{"formula": "TaTiIr10", "sg": "Pmmm", "case": "+2% biaxial strain in the (001) plane, other dimensions held", "xc": "MS-B86bl", "density of electronic states g(E) within roughly 0.4 eV on either side of the Fermi level [states/eV per atom]": 0.796}
{"formula": "CrSn2O6", "sg": "No. 136", "case": "-1.6% uniaxial strain parallel to [110]", "xc": "DFT-HSE06", "magnetic moment per atom [μ_B/atom]": 0.22}
{"formula": "B2 TiAu", "xc": "DFT (LDA)", "theoretical energy gap [eV]": 0.00}
{"formula": "ThSF2", "sg": "Pmmn", "xc": "DFT-r2SCAN", "hole effective mass (harmonic mean over directions) [m_e]": 0.610, "isotropic shear modulus μ (Hill approximation) [GPa]": 51.06, "aggregate Young's modulus Y (VRH) [GPa]": 134.9, "Poisson's ratio (Voigt–Reuss–Hill average)": 0.321, "aggregate compressional wave velocity V_P [km/s]": 5.006}